Calculated properties

| Formula | Space group | Case | Method | Remark | Result |
|---|---|---|---|---|---|
| PtAu | P-6m2 | +2.25% biaxial strain in the (0001) plane | DFT (PBEsol) | - | volume 16 Å³/atom |
| ordered Si0.5Ge2.5Sb4 | Pm | - | PET-MAD-S 1.6 (machine-learned potential) | - | formation energy 0.3 eV/atom |
| Al2LuO6Sc | P2_1/c | - | PBE0+D3(BJ) | - | theoretical smallest direct gap 5.566 eV |
| CrHfC2 | R-3m | - | DFT (PBE) | doubtful | density 10.20 g/cm³; mean distance to the nearest neighbour 2.144 Å; lattice constant a 3.096 Å; lattice constant c 14.98 Å; mean distance from the Hf site to its 6 nearest neighbours 2.261 Å |
| AlAuIn | F-43m | - | SevenNet-l3i5 (machine-learned potential) | without LO-TO splitting | highest zone-center phonon 148 cm-1 |
| GeO8Zr3 | Amm2 | - | hybrid DFT (HSE06) | - | theoretical band gap 4.4 eV |
| AuAg3In | R3m | - | SevenNet-l3i5 (machine-learned potential) | - | volume 19 Å³/atom |
| PtS2 | P-3m1 | +2% biaxial strain in the (0001) plane | PBE+D3(BJ) | - | lowest optical phonon at the zone centre (negative if imaginary) 284.2 cm⁻¹ |